First-principles data

## m-HfO2, Nb_Hf–Ca_Hf pair, charge -2, spin 1/2, about C1 symmetry, nucleus: O with 1 Nb at 2.03 Å and 2 Hf at 2.06 to 2.11 Å, 2.03 Å from the atom with the most spin
PBEsol on HSE06 geometries results
remark: the sign means little, as η is near 1
quadrupole coupling eQVzz/h of ¹⁷O: 1.41 MHz